First-principles data

With r2SCAN meta-GGA, we obtain for Y5Ir3 (space group P63/mcm, hexagonal) a main component V_zz of the EFG tensor at Ir of -12.1 ×10²¹ V/m², an asymmetry parameter of the electric field gradient at Ir of 0.96, an Ir NQCC (absolute value) of 239 MHz and a frequency of the uppermost Ir NQR line of 137 MHz.
With r2SCAN meta-GGA, we obtain for BaPdPtGa2 (space group P4/nmm, tetragonal) a main component V_zz of the EFG tensor at Ba of -0.21 ×10²¹ V/m², a Ba NQCC (absolute value) of 1.22 MHz and a frequency of the uppermost Ba NQR line of 0.608 MHz.
Calculations on La3Au2Si3 (space group Cmcm, orthorhombic) with r2SCAN meta-GGA yield a main component V_zz of the EFG tensor at Au of 37.5 ×10²¹ V/m², an asymmetry parameter of the electric field gradient at Au of 0.16, an Au NQCC (absolute value) of 496 MHz and a frequency of the uppermost Au NQR line of 249 MHz.
With r2SCAN meta-GGA, we obtain for MgIrGa5 (space group P4/mmm, tetragonal) a main component V_zz of the EFG tensor at Ir of 10.3 ×10²¹ V/m² and an asymmetry parameter of the electric field gradient at Ir of 0.00.
With r2SCAN meta-GGA, we obtain for Ta3Nb2Pt (space group P4/mmm, tetragonal) a main component V_zz of the EFG tensor at Pt of -24.6 ×10²¹ V/m² and an asymmetry parameter of the electric field gradient at Pt of 0.00.
Calculations on NaAuS2 (space group P21/c) with r2SCAN meta-GGA yield a main component V_zz of the EFG tensor at Au of 21.9 ×10²¹ V/m² and an asymmetry parameter of the electric field gradient at Au of 0.22.
With r²SCAN+rVV10, we obtain for Hg2SiF6 (space group P-1, triclinic) a main component V_zz of the EFG tensor at Hg of -32.4 ×10²¹ V/m², an asymmetry parameter of the electric field gradient at Hg of 0.24, a Hg NQCC (absolute value) of 303 MHz and a frequency of the uppermost Hg NQR line of 153 MHz.
With r²SCAN+U, we obtain for ZnNi2IrO6 (space group R3, rhombohedral) a main component V_zz of the EFG tensor at Ir of 5.25 ×10²¹ V/m² and an asymmetry parameter of the electric field gradient at Ir of 0.00.
Calculations on Ca6Ag2AuN (space group P21/c, monoclinic) with r2SCAN meta-GGA yield a main component V_zz of the EFG tensor at Au of -2.43 ×10²¹ V/m², an asymmetry parameter of the electric field gradient at Au of 0.83, an Au NQCC (absolute value) of 32.1 MHz and a frequency of the uppermost Au NQR line of 17.8 MHz.
With r2SCAN meta-GGA, we obtain for LaPt2CuAl (space group I-4m2, tetragonal) a main component V_zz of the EFG tensor at Pt of -21.2 ×10²¹ V/m² and an asymmetry parameter of the electric field gradient at Pt of 0.21.
With r²SCAN+rVV10, we obtain for AuF (space group P21/m, monoclinic) a main component V_zz of the EFG tensor at Au of 3.89 ×10²¹ V/m², an asymmetry parameter of the electric field gradient at Au of 0.11, an Au NQCC (absolute value) of 51.5 MHz and a frequency of the uppermost Au NQR line of 25.8 MHz.
Calculations on Sr2HgO2At2 (space group C2/m, monoclinic) with r²SCAN+rVV10 yield a main component V_zz of the EFG tensor at Hg of -62.2 ×10²¹ V/m² and an asymmetry parameter of the electric field gradient at Hg of 0.15.